Simulation summary

Within r2SCAN, monoclinic Ni2GaAs in P21/c is found to have a formation enthalpy of -0.33 eV/atom.
LuAlO3 in Pnma was studied in HSE06 with spin-orbit coupling where it matters, at 300 K, where its density of states effective mass of holes calculated with the HSE06 hybrid functional equals 2.08 m₀.
Within DD-r2SCANH with spin-orbit coupling, chalcopyrite CuBSe2 is found to have a minimum direct energy gap less the fundamental gap with the dielectric-dependent hybrid DD-r²SCANH of 0.00 eV.
cubic Y6In2O in Fm-3m was studied in r2SCAN, where its V/N equals 25.4 A^3/atom.